Crystal & Space group & Case & Functional & Result \\
\hline
Pd$_3$In$_2$PCl & R3m, rhombohedral & at 5 GPa & SevenNet-l3i5 (machine-learned potential) & V/N 18.2 Å³ per atom \\
Ti$_2$NbRu$_3$ & P4/mmm, tetragonal & - & MACE-MPA-0 (machine-learned potential) & lowest zone-centre optic mode frequency (negative when imaginary) 82.25 1/cm \\